Calculated properties

r²SCAN run on BiScNbO6 (P42nm) finished: calculated band gap with SOC = 0.00 eV
r²SCAN run on Sc6Zn5Ge (Cmmm) finished: shortest Sc–Zn distance = 2.78 Å, shortest Sc–Ge distance = 2.87 Å